First-principles data

Q: What does r2SCAN+rVV10 give for BaBiO3(111) (C2/m) on top of SnTe(110) (Fm-3m)?
A: The ideal work of separation is 1.37 J/m², the shortest film–substrate distance is 2.03 Å and the interface dipole is -0.03 eV.

Q: What does r2SCAN+rVV10 give for FeP2(001) (Pnnm) on top of Si3N4(10-10) (P31c)?
A: The ideal work of separation is 2.08 J/m², the shortest film–substrate distance is 1.74 Å and the interface dipole is 0.71 eV.

Task: estimate the r2SCAN+rVV10 result for PtSi(100) (Pnma) on top of NdCd(110) (Pm-3m).
Answer: ideal work of separation 2.82 J/m², shortest film–substrate distance 2.59 Å and work function difference (PtSi minus NdCd) 1.52 eV

Q: What does r2SCAN+rVV10 give for PdS2(001) (Pbca) on top of Ca2SnO4(010) (Pbam)?
A: The ideal work of separation is 0.60 J/m², the shortest film–substrate distance is 1.69 Å and the interface dipole is 1.70 eV.

Task: estimate the r2SCAN+rVV10 result for AlSb(110) (F-43m) on top of XeF2(101) (I4/mmm).
Answer: ideal work of separation 2.48 J/m², shortest film–substrate distance 1.65 Å and interface dipole -1.10 eV

Task: estimate the r2SCAN+rVV10 result for MgO(100) (Fm-3m) on top of HgCdTe2(001) (P-4m2) [zincblende (100)].
Answer: ideal work of separation 0.30 J/m², shortest film–substrate distance 3.30 Å and interface dipole -0.07 eV

Q: What does r2SCAN+rVV10 give for a Ni(001)/andalusite-type Al2SiO5(001) stack (remark: this method failed a lab check: a work of adhesion's change between two substrates)?
A: The ideal work of separation is 1.29 J/m², the metal–substrate work of adhesion Wa (not exceeding 2σ_metal) is 1.29 J/m² and the Young–Dupré contact angle is 124 deg.

Task: estimate the r2SCAN+rVV10 result for AgAlSe2(110) (I-42d) on top of Rb2P3(001) (Fmmm).
Answer: ideal work of separation 0.40 J/m², shortest film–substrate distance 3.24 Å and interface dipole 3.32 eV

Task: estimate the r2SCAN+rVV10 result for a Ni(001)/orthorhombic perovskite-type LaInO3(100) stack (remark: this method failed a lab check: a work of adhesion's change between two substrates).
Answer: ideal work of separation 2.05 J/m², metal–substrate work of adhesion Wa (not exceeding 2σ_metal) 2.05 J/m² and Young–Dupré contact angle 107 deg

Q: What does r2SCAN+rVV10 give for MoS2(0001) (P6_3/mmc) on top of InSe(0001) (R3m)?
A: The ideal work of separation is 0.27 J/m², the shortest film–substrate distance is 3.40 Å and the interface dipole is 0.00 eV.

Q: What does r2SCAN+rVV10 give for Hf2Si(001) (I4/mcm) on top of HgCdTe2(001) (P-4m2) [zincblende (100)] (remark: this method failed a lab check: work of separation)?
A: The ideal work of separation is 2.55 J/m².

Task: estimate the r2SCAN+rVV10 result for P63/mmc NbSe2(0001) on P6/mmm LaZn5(0001).
Answer: ideal work of separation 1.49 J/m², shortest film–substrate distance 2.48 Å and work function difference (NbSe2 minus LaZn5) 2.06 eV